Calculations on a Ga atom (bonded to 4 O; 4.00 Å from the defect) at an O vacancy (charge 0; the missing O was bonded to 2 In, 1 Ga and 1 Zn; nearest metals Ga at 1.5 Å, Zn at 1.8 Å, In at 2.0 Å, In at 2.5 Å and Zn at 3.3 Å) in melt-quenched amorphous InGaZnO4 (quench rate 3 K/ps) with r2SCAN (remark: not checked against measurements; a learned potential made the glass; with the core hole its sign may differ) yield a Ga 1s BE shift (initial state only) vs. mean Ga BE of the defect-free film of -0.12 eV and an initial-state chemical shift of the Ga 1s XPS binding energy from the same atom's defect-free value of -0.11 eV.